First-principles data

When AlSe (C2/m, no. 12) is calculated with r2SCAN+rVV10, the hole mass (along a) is 0.55 m_e, the hole mass (along b) is 1.5 m_e and the hole mass (normal to the ab plane) is 30 m_e.

We ran r²SCAN on Ag<sub>4</sub>Pd<sub>2</sub>Ba<sub>3</sub> (C2/m, no. 12) and found that its absorption of a small sphere in water (400 to 700 nm) is 25 μm²/μm³ and its absorption of a small sphere in water (700 to 1350 nm) is 7.3 μm²/μm³.

When FrEuF3 (Pm-3m) is calculated with r²SCAN, the mean Bader basin volume (Fr) is 40.2 Å³, the mean Bader basin volume (Eu) is 18.5 Å³ and the mean Bader basin volume (F) is 17.4 Å³.

We ran r²SCAN on BaMg2Ga6 (Immm) and found that its width of hyperbolic range is 0.00 eV and its mean interband ε2 from 800 to 2500 nm is 27.